Within DFT-HSE06, a vacant Ga site holding 3 added H near the interface between amorphous Al2O3 and the amorphous InGa3Zn2O8 beneath it (2.2 Å into the a-InGa3Zn2O8 from interface 1) (remark: one site in one model; shallow levels aren't counted; includes a wider rearrangement of the stack) is found to have a thermodynamically stable charge state with E_F at the valence band maximum of amorphous InGa3Zn2O8 of 3 e and a charge state of lowest formation energy at the conduction band minimum of amorphous InGa3Zn2O8 of 0.00 e.
a Ga vacancy with added 2 H near the interface of amorphous HfO2 on amorphous InGa3Zn2O8 (3.0 Å into the amorphous InGa3Zn2O8 from interface 1) was studied in TASK (remark: one site in one model; shallow levels aren't counted; the passivant doesn't stay bonded at the defect; includes a wider rearrangement of the stack), where its thermodynamically stable charge state with E_F at the valence band maximum of amorphous InGa3Zn2O8 equals 2 e and its charge state of lowest formation energy at the conduction band minimum of amorphous InGa3Zn2O8 equals -1 e.